- La2FeAlO6 in I4/m, (100) surface, 5.4 Å film: r2SCAN+rVV10 (remark: not the ground state; doubtful: the result may have an error that comes from the set-up or the analysis) highest spin moment of any atom 3.833 μB
- F4MgMn in C2/c, (001) face, thickness t = 7.3 Å: vdW-DF2 electron affinity χ 4.31 eV
- Hf2Si in I4/mcm: optB88-vdW near-Fermi-level density of states (DOS, window half-width ≈ 0.4 eV) 0.471 states/eV per atom
- GaInPSb in P3m1: DFT (r2SCAN) near-Fermi-level density of states (DOS, window half-width ≈ 0.2 eV) 0.111 states/eV per atom
- In5AlAs4Sb2 in P3m1, neutral In vacancy (site 2 of 5), 36-atom cell, from the pure elements: DFT-PBEsol (remark: doubtful) energy of formation 3.14 eV
- Cl3CrF3La in Fmm2: DFT-PBEsol net spin moment 0.38 μ_B/atom
- Ge3La2O2Sc4 in I4/mmm, (101) face, thickness t = 12.6 Å: DFT (r2SCAN) workfunction 2.64 eV
- In2SeTe, 2D form: DFT (LDA) (remark: doubtful) electron affinity χ 4.89 eV
- HfPdRhSn in F-43m: DFT (r2SCAN) ΔE_f -0.74 eV per atom
- C2N2Nb3Ta in P-6m2, neutral oxygen at an interstitial site, simulation box of 32 atoms: rev-vdW-DF2 near-Fermi-level density of states (DOS, window half-width ≈ 0.4 eV) 0.352 states/eV per atom
- CaCu2Zr in P4/mmm, neutral calcium-on-zirconium antisite, 32-atom supercell, referenced to the pure elements: hybrid DFT (HSE06) (remark: doubtful: it includes the strain energy of another functional's geometry) energy of formation 0.20 eV
- Cu2ZnSiO4 in C2/m, (010) surface, 4.2 Å film: DFT (r2SCAN) surface energy γ 1.09 J/m²
- Hf2S4Se2V in C2/m: rVV10 ΔE_f -1.28 eV per atom
- Ba2SrMg in P4mm, neutral Ba vacancy (13-fold site), 32-atom cell: hybrid DFT (HSE06) near-Fermi-level density of states (DOS, window half-width ≈ 0.4 eV) 1.140 states/eV per atom
- Nb8Ru in I4/mmm: DFT-PBEsol bulk modulus B 201 GPa
- AuLaPd2 in Pmma, (001) face, thickness t = 6.8 Å: DFT (r2SCAN) near-Fermi-level density of states (DOS, window half-width ≈ 0.2 eV) 0.527 states/eV per atom
- MgMn2F6 in R-3, (0001) surface, 5.1 Å film: hybrid DFT (HSE06) net spin moment 1.11 μ_B/atom
- Ga3In5Se4Te4 in Pm, bromine incorporated on the tellurium sublattice (site 4 of 4), sublattice concentration 1/8: HSE03 (remark: doubtful) calculated width of the largest electronic gap close to E_F 0.538 eV, total spin magnetic moment of the cell 0.000 μB, highest spin moment of any atom 0.000 μB
- Mg6SSe5 in C2/m, (010) face, thickness t = 17.2 Å: hybrid DFT (HSE06) VBM depth below vacuum 5.49 eV
- Ca2HfP3Pt7 in I-4m2, neutral vacancy on the platinum sublattice (site 4 of 4), 26-atom supercell, referenced to the pure elements: r2SCAN+SOC (remark: doubtful: it includes the strain energy of another functional's geometry) energy of formation 1.61 eV
- AlCa2Cu3Sn4 in P-4m2: DFT (r2SCAN) calculated energy band gap 0.00 eV
- AuAg in Pmma, (001) surface, 5.0 Å film: EAM (force field) surface energy γ 0.90 J/m²
- GeSSeSn in Pm, neutral vacancy on the tin sublattice (site 3 of 4), simulation box of 32 atoms: rev-vdW-DF2 average outward breathing displacement of the defect's nearest neighbours 0.309 Å, largest host-atom relaxation distance 1.125 Å
- Cu2F8Mg in I422, gold incorporated on the copper sublattice, sublattice concentration 1/8: r2SCAN+D3(BJ) calculated width of the largest electronic gap close to E_F 0.897 eV, calculated E_LUMO − E_HOMO 0.897 eV